Within HSE06, tungsten at the hafnium position paired with strontium at the hafnium position in HfO$_{4}$Zr (space group Pc) (ordered alloy, ground-state structure in each charge state) (remark: it may have changed its form; not checked against measurements) is found to have a change in defect formation energy at +1.5% volumetric strain under hydrostatic deformation, charge state 0 of -210 meV and a ΔE$_{form}$ (+2% biaxial strain, (001) plane, q = 0) of -569 meV.